Calculated properties

Task: estimate the PBE result for ordered Hf0.5Zr0.25Ti0.25O2 (Cm).
Answer: computed min. direct gap 3.114 eV

Q: What does PBE give for AuIn (P4/mmm) (+2% uniaxial deformation along [001]) (remark: doubtful)?
A: The mean Fermi velocity ⟨v_F⟩ is 11.29 10⁵ m/s.

Task: estimate the PBEsol result for GaScO3 (R-3).
Answer: D_calc 5.098 g/cc, mean NN distance 1.968 angstrom, lattice parameter a 5.157 angstrom, lattice parameter c 13.80 angstrom and ⟨d_NN⟩ (Sc site, 6-fold coordination) 2.113 angstrom

Task: estimate the PBE result for Co3Cd2C (P4332).
Answer: lattice parameter a 6.690 angstrom

Q: What does PBEsol give for a two-dimensional (2D) nanosheet of As2Se3 (arsenic(III) selenide) (uniaxially strained by +1.6% along a shortest lattice vector)?
A: The softest optical mode frequency at q = 0 (negative if unstable) is 22.54 cm-1.

Task: estimate the HSE06@PBE result for HfSi5N8 (I-4).
Answer: computed min. direct gap 4.847 eV

Task: estimate the LDA result for ZnSiO3 (zinc metasilicate) (C2/m) (remark: without LO-TO splitting).
Answer: ω_max(Γ) 936 cm-1

Task: estimate the LDA+SOC result for Si4Ge3C (P-43m) ((111) biaxial strain, ε_∥ = +3%, ε_⊥ = 0).
Answer: computed band gap 0.00 eV

Task: estimate the SevenNet-l3i5 (machine-learned potential) result for a two-dimensional (2D) nanosheet of ordered Hf0.4Zr0.2Ti0.4S2 (+0.5% in-plane uniaxial strain perpendicular to the shortest lattice vector).
Answer: E_strain 0.184 meV per atom and uniaxial stress as force per unit width (positive for tension) 0.317 N/m

Task: estimate the HSE06@PBE result for cubic zinc(II) sulfide (at p = 6 GPa).
Answer: computed band gap 3.53 eV
Experiment gives ZnS (zincblende, F-43m) at ambient pressure a band gap of 3.54 eV (300 K, direct).

Q: What does PBE give for ordered In0.5Ga0.25Al0.25P0.5As0.5 (P1)?
A: The D_calc is 4.479 g/cc, the mean NN distance is 2.457 angstrom, the lattice parameter a is 7.931 angstrom, the lattice parameter b is 7.947 angstrom and the lattice parameter c is 8.232 angstrom.

Q: What does PET-MAD-S 1.6 (machine-learned potential) give for ordered Hg0.5Cd0.5S (P4/mmm)?
A: The softest optical mode frequency at q = 0 (negative if unstable) is 52.95 cm-1.

Task: estimate the LDA result for GeSi2 (P-3m1).
Answer: volume 20.2 Å3/atom

Q: What does PBEsol give for WS3 (tungsten trisulphide) (P6/mmm) (at p = 2 GPa)?
A: The volume is 26.6 Å3/atom.

Task: estimate the PBEsol result for ordered Mg0.4Zn0.6O (R3m) (at p = 4.5 GPa).
Answer: lattice parameter a 3.200 angstrom, lattice parameter c 38.88 angstrom, D_calc 4.692 g/cc, mean NN distance 1.950 angstrom, minimum distance from Zn to its nearest neighbors 1.952 angstrom and longest Zn bond length in the first coordination shell 1.965 angstrom

Q: What does r2SCAN give for ordered W0.75Mo0.25O3 (Amm2) (-2.4% uniaxial deformation along [010])?
A: The longest O bond length in the first coordination shell is 1.893 angstrom and the average Poisson strain is 0.920 %.